Computed values

| Compound | Symmetry | Case | Theory | Remark | Result |
|---|---|---|---|---|---|
| H3PO4-mediated splitting of the Ti–O bond in the Ti(OSiH3)2(OH)-OSiH3 cluster model of titanium silicate in aqueous media | - | 3 added explicit waters, c(etchant) = 1 mol/L, via initial addition of the new group to the metal | ωB97M-V/C-PCM//B3LYP-D4 | this method missed its lab check; no saddle was found, so a constrained structure stands in for it; includes the metal's uptake of water; the metal may hold too few waters; forms with a further bridge, which can be much lower, were left out | G_rel of the 3rd TS (Ti-O bond-breaking step, T = 25 °C, zero at isolated reactants) 26.7 kJ/mol |
| freestanding graphene | - | one impact of a neutral 25 eV Ar atom, incident along the normal, aimed at a point 0.1 Å from the highest C atom, on a line that passes 0.10 Å from C at the top and 1.36 Å from C at the top, slab at 0 K, depths below the host's highest atom, negative above it | r2SCAN molecular dynamics | one trajectory, not a mean | instantaneous slab kinetic energy (t = 71.9 fs) 12.81 eV; instantaneous slab kinetic energy (t = 95.3 fs) 11.43 eV; instantaneous slab kinetic energy (t = 136.8 fs) 12.31 eV |
| monoclinic ZrO2 | P21/c | F on O's site next to Y on Zr's site, charge -1, spin 1/2, on the O site with 3 Zr at a mean 2.09 Å, about C1 symmetry, nucleus: F with 2 Zr at 2.18 to 2.24 Å, 1 Y at 2.24 Å and 1 O at 2.51 Å, part of the defect, 2.18 Å from the atom with the most spin | PBEsol on HSE06 geometries | - | Voronoi atomic spin population ρ 0.009 electrons |
| surface reaction MoBr4_ads + H_ads → MoBr3_ads + HBr_ads on Si-terminated Mo5Si3(110) | - | - | rev-vdW-DF2 | this method puts whole depositions too far uphill | reaction energy with each species adsorbed separately -0.19 eV |
| SiH2I2(ads) → SiHI2(ads) + H(ads) on acac-precovered (2.6 nm⁻²) Co/Si-terminated CoSi(100) | - | 1.56 nm² cell, acac: acetylacetonate | r2SCAN+rVV10//rev-vdW-DF2 | not checked against measurements; it may split as it lands; the slab's lower magnetic state isn't used | reaction energy with each species adsorbed separately -0.28 eV |
| tellurium-doped GaSb (F-43m) with a dopant concentration of 5.5×10²⁰ atoms/cm³ (3.12% of the antimony replaced) | - | periodic dopants (q = 0), undoped r2SCAN+rVV10 cell | r2SCAN meta-GGA | not checked against measurements | SOC-induced change in EF − E_CBM (undoped host, rigid-band approximation, same electron concentration) -0.003 eV |
| amorphous Ga-Zn-O with Ga:Zn = 5:1 | - | Ga atom (neighbours O at 1.81, 1.86, 1.94 and 2.18 Å; H at 1.68 Å; nearest metal Ga at 2.95 Å; 1.68 Å from the defect) at an O vacancy holding two H (charge +2; as one H on metal and a hydroxyl; the missing O was bonded to 3 Ga; nearest metals Ga at 1.9 Å, Ga at 2.0 Å, Ga at 2.1 Å, Zn at 3.0 Å and Ga at 3.1 Å) | r2SCAN meta-GGA | not checked against measurements; a learned potential made the glass; without the cell's charged background, about 0.2 eV higher per unit of positive charge; with the core hole its sign may differ | initial-state contribution to the Ga 1s binding energy shift from the average over Ga atoms in the defect-free film 0.46 eV; initial-state contribution to the Ga 1s binding energy shift, referenced to the same atom with no defect present 0.70 eV |
| diamond cubic Si | Fd-3m, cubic | Cu_i-Ge_Si pair, charge 0, spin 1/2, about C2v symmetry, nucleus: Si with 4 Si at 2.35 to 2.39 Å and 1 Cu at 2.42 Å, 2.42 Å from the atom with the most spin, mean of 2 alike | HSE06 hybrid DFT | probably depends on the cell's size; the isotropic part lacks core polarization | ²⁹Si a_iso -28.9 MHz; anisotropic ²⁹Si hyperfine constant b (A∥ = a + 2b) 0.41 MHz |
| H in an interstitial position in amorphous In-Ga-Sn-Zn oxide (In:Ga:Sn:Zn = 2:1:1:2) | - | 145-atom model no. 3, EF = E_CBM, chemical potential from ½H2 | r2SCAN meta-GGA | a learned potential made the glass; not checked against measurements | site-minimum formation energy, charge +1 -1.12 eV; defect formation energy at the lowest-energy site (q = -1, only the hydride counted for q = -1) 0.62 eV |
| transition state of the gas-phase ligand exchange Ir(hfac)(CO)2 + AlCl3 → IrCl(CO)2 + Al(hfac)Cl2 | - | singlet path, step 2 of 2; hfac: hexafluoroacetylacetonate | ωB97X-D3(BJ) | - | abs(ν_imag) 102 cm⁻¹; length of the additional Ir-Cl bond between the two reactants 2.84 Å; order of the additional iridium-chlorine bond between the two reacting species from Mayer analysis 0.17; Hirshfeld partial charge summed over the first reactant's atoms 0.13 e |
| amorphous In-Ga-Zn oxide (In:Ga:Zn = 3:2:1) | - | O atom (neighbours In at 2.06 Å (which has 5 O), In at 2.07 Å (5 O), In at 2.08 Å (6 O); 2.41 Å from the defect) at an O vacancy (charge +2; the missing O was bonded to 4 In; nearest metals In at 2.4 Å, In at 2.4 Å, In at 2.6 Å, In at 2.7 Å and Ga at 3.3 Å), 1 eV broadening, energy scale calibrated to ZnO's measured peak | r2SCAN with half a core hole | not checked against measurements; a learned potential made the glass; includes a lasting rearrangement of the glass | peak absorption cross section at the oxygen K edge (1st peak out of 3) 1.08 Mb; oxygen K-edge photoabsorption cross section at peak 2 of 3 0.90 Mb; photoabsorption cross-section σ at the 3rd of 3 O K-edge peaks 1.05 Mb |
| a-In–Ga–Zn–O with cation ratio In:Ga:Zn = 2:3:1 | - | O atom (bonded to 2 Ga and 1 Zn; 2.60 Å from the defect) at interstitial H (charge -1; as H on metal; nearest metals Ga at 1.6 Å, Ga at 2.3 Å, Ga at 2.5 Å, Ga at 2.7 Å and Ga at 3.0 Å) | r2SCAN meta-GGA | not checked against measurements; a learned potential made the glass; usually not the lowest form at this charge; without the cell's charged background, about 0.2 eV higher per unit of positive charge; with the core hole its sign may differ | initial-state contribution to the O 1s binding energy shift from the average over O atoms in the defect-free film -0.01 eV; initial-state contribution to the O 1s binding energy shift, referenced to the same atom with no defect present -0.02 eV |
| amorphous InGaZnO4 of low density (5.53 g/cm³) | - | O atom (bonded to 2 Ga and 1 Zn; 3.46 Å from the defect) at an O vacancy (charge +2; the missing O was bonded to 1 In, 1 Ga and 2 Zn; nearest metals Zn at 1.5 Å, Ga at 2.3 Å, In at 2.4 Å, Ga at 3.2 Å and Zn at 3.3 Å) | r2SCAN meta-GGA | such values missed their lab check; a learned potential made the glass | C_Q(¹⁷O) 5.00 MHz; EFG asymmetry parameter η 0.74 |
| the reaction CH3CH(CH3)OH* → CH3CH(CH2)OH* + H* on Ru(0001) precovered with 1.3 dmpd per nm² | - | 1.59 nm² cell, dmpd: 2,4-dimethylpentadienyl | RPBE//rev-vdW-DF2 | the clean surface's cell may differ in width | change in transition-state energy from the clean surface, with both energies relative to the gas 0.42 eV |
| free-standing GeO2(100) thin film (rutile, P42/mnm, 6 cation layers) | - | (2×2) surface cell of 51 Å², 3 HF adsorbed per side | PBEsol on r2SCAN+rVV10 geometries | not checked against measurements | surface formation energy (mean of both faces, relative to the crystal and free HF at 0 K) -0.12 J/m^2; E − E(bulk P42/mnm rutile + free HF) at 0 K -31.5 meV per cation; integral adsorption energy per HF, starting from the uncovered film (negative for exothermic uptake) -1.216 eV |
| copper on the gallium site near the interface of a-SiO2 on a-InGaZnO4 | - | 2.8 Å from interface 1 on the amorphous InGaZnO4 side | r2SCAN meta-GGA | one site in one model; shallow levels aren't counted; includes a wider rearrangement of the stack | stable defect charge at EF − EV = 0, with EV that of a-InGaZnO4 1 e; stable charge q with the Fermi energy at the amorphous InGaZnO4 conduction-band edge -1 e |
| bare monoclinic HfO2(-111) | - | O atom (bonded to C, and to Hf of the surface) of intact adsorbed CF3COOH, coverage 0.76 per nm² | HSE06 ΔSCF on r2SCAN+rVV10 geometries | not checked against measurements; at best metastable, as a reacted form is lower; a bond of the surface opens | chemical shift ΔEb of the oxygen 1s binding energy relative to oxygen bonded to carbon in CF3COOH vapour -2.81 eV |
| SiH3SiHSiH3 adsorbed on Ni/Si-terminated NiSi(111) precovered with 0.6 iPr-dad per nm² | - | 1.54 nm² cell, iPr-dad: 1,4-diisopropyl-1,4-diazabutadiene | optB88-vdW//rev-vdW-DF2 | the same calculation in rev-vdW-DF2 missed its lab check on clean surfaces; the clean surface's cell may differ in width | adsorption energy difference from the bare surface (positive if weaker) -0.08 eV |
| rhombohedral LaAlO3 | - | germanium diffusing interstitially, path: the lowest for long-range travel along one line, charge +4 | HSE06 hybrid DFT | rough, as the host's stress is far from linear; a rival form or path lies close; not checked against measurements | volume of migration, defined as +∂Em/∂p 4.6 Å³; dE_m/dε for in-plane biaxial strain, (001) plane (ε > 0 in tension) -81 meV/%; minimum strain derivative of the migration barrier over orientations, uniaxial stress along [100] (tensile strain positive) -140 meV/%; max. dE_m/dε over orientations (uniaxial stress ∥ [100], tensile ε > 0) 138 meV/% |
| alpha-Al2O3 | R-3c, rhombohedral | Pt_Al, charge -1, spin 1, about C3 symmetry, nucleus: Al with 6 O at 1.84 to 2.01 Å, 2.81 Å from the atom with the most spin, mean of 3 alike | PBEsol on HSE06 geometries | - | ²⁷Al nuclear quadrupole coupling constant (NQCC) -1.82 MHz; Voronoi atomic spin population ρ -0.002 electrons |
| hexagonal GaN | - | Be_i-B_Ga pair, charge +1, spin 1/2, about Cs symmetry, nucleus: Ga with 4 N at 1.93 to 2.08 Å, 2.5 Å from the atom with the most spin, mean of 2 alike | HSE06 hybrid DFT | this charge is never the stable one; the isotropic part lacks core polarization | gallium-69 contact hyperfine constant -66.4 MHz; b(⁶⁹Ga) (axial hf term, A∥ = a + 2b) 9.97 MHz |
| amorphous In-Ga-Zn oxide (In:Ga:Zn = 1:4:1) | - | O atom (bonded to 1 In and 2 Ga at 1.81 to 2.18 Å), defect-free, quenched sample 6 | HSE06 on r2SCAN geometries | such values missed their lab check; a learned potential made the glass | C_Q(¹⁷O) 5.64 MHz |
| Al | Fm-3m, cubic | step-edge kink (close-packed B step with triangular microfacets) on the (111) facet, using the kinked (9 11 5) surface without reconstruction, kink separation 7.1 Å, terraces of width 8.2 Å | DFT (PBEsol) | - | decrease in kink formation energy upon structural relaxation 42 meV; broken-bond count per kink (kinked minus straight step, neighbour cut-off 3.41 Å) 1 |
| near-interface O vacancy in GeO2/Ge(001) | - | 1.9 Å into the amorphous GeO2 from interface 1, total charge +1, reaction: Ge-H-Ge → Ge-Ge + H on a nearby anion | HSE06 hybrid DFT | one path at one site in one model; the products have a lower arrangement; not checked against measurements | reverse barrier 2.43 eV; reaction energy ΔEr (EFS − EIS) -0.84 eV |
| H interstitial near the SiO2/GaN(1-100) interface | - | 2.9 Å into the amorphous SiO2 from interface 2, bonded to 1 O at charge +1, bonded to 2 Ga at charge -1, Fermi level at the VBM of GaN, against H2 molecules | HISS | one site in one model; not checked against measurements | formation energy of the defect with charge q = 0 2.27 eV |
| hexagonal La2O3 | P-3m1 | Sc on La's site, charge +1, spin 1/2, about Cs symmetry, nucleus: La with 7 O at 2.34 to 2.80 Å, 2.8 Å from the atom with the most spin, mean of 2 alike | r2SCAN on HSE06 geometries | - | Voronoi atomic spin population ρ -0.006 electrons |
| 2H-WSe2:Sb (P63/mmc, 6.25% Se-site substitution, [Sb] = 2.0×10²¹ cm⁻³) | - | periodically doped bulk layered solid, neutral dopants, cell held at the pristine r2SCAN+rVV10 size and shape, no spin-orbit interaction | r2SCAN on r2SCAN+rVV10 geometries | not checked against measurements | magnetic moment per impurity atom 0.64 μB; site-projected magnetic moment of Sb 0.10 μB; spin moment on the atoms adjacent to Sb 0.21 μB |
| aqueous-phase water attack that cleaves the Si-O bond of a low-k carbon-doped oxide model (the Si(CH3)(OH)2-OSiH3 cluster) | - | associative reaction in pure water with 4 more waters included explicitly | ωB97M-V/SMD//B3LYP-D4 | this method missed its lab check | gas-phase electronic energy term in the Gibbs free energy barrier ΔG‡ at 25 °C 19.4 kJ/mol; implicit solvation contribution to the free energy barrier at 25 °C 19.7 kJ/mol; ZPE correction to the activation free energy at 25 °C 6.0 kJ/mol; thermal enthalpy term ΔH‡_therm of the Gibbs energy of activation at 25 °C -5.7 kJ/mol; entropic barrier −TΔS‡ at 25 °C 62.0 kJ/mol |
| the aqueous cleavage of the Si-O bond of Si(OSiH3)2(OH)-OH (a cluster model of SiO2) by HO2⁻ (keeping its O-O bond) | - | 3 further explicit waters, etchant at 1 mol/L, associative path | ωB97M-V/SMD//B3LYP-D4 | this method missed its lab check | free energy of the pre-reaction complex with respect to the isolated reactants at 25 °C -17.8 kJ/mol; Gibbs energy of activation Δ‡G for TS1 measured from the isolated reactants (formation of the Si-O bond, 25 °C) 28.7 kJ/mol; Gibbs free energy at 25 °C of adduct intermediate Int1 referenced to the infinitely separated reactants 4.0 kJ/mol; Gibbs free energy of the second intermediate (adduct) relative to the separated reactants at 25 °C 44.1 kJ/mol; G_rel of the 3rd TS (Si-O bond-breaking step, T = 25 °C, zero at isolated reactants) 48.9 kJ/mol; product-complex free energy at 25 °C, referenced to the free reactants -3.9 kJ/mol |
| HNMe2 adsorbed on β-Si3N4(0001) with 6.0 Cl and 6.0 NH per nm² | - | adsorbed as the whole molecule, 0.67 per square nanometre | r2SCAN+rVV10 | - | deformation energy of the substrate 0.00 eV; adsorbate distortion energy 0.00 eV; interaction energy of the deformed adsorbate and surface -0.30 eV; nonlocal vdW term of the adsorption energy -0.18 eV |
| gas-phase dissociation TeCl(OSiMe3)⁻ → TeCl + OSiMe3⁻ | - | - | ωB97M-V//ωB97X-D3(BJ) | not checked against measurements | fragmentation energy at 0 K 2.06 eV |
| amorphous In-Zn-O with In:Zn = 1:2 | - | O atom (bonded to 2 In and 2 Zn; 2.63 Å from the defect) at an O vacancy (charge +2; the missing O was bonded to 4 Zn; nearest metals Zn at 2.0 Å, Zn at 2.1 Å, Zn at 2.3 Å, Zn at 2.5 Å and Zn at 3.5 Å) | HSE06 on r2SCAN geometries | such values missed their lab check; a learned potential made the glass; includes a lasting rearrangement of the glass | C_Q(¹⁷O) -1.95 MHz |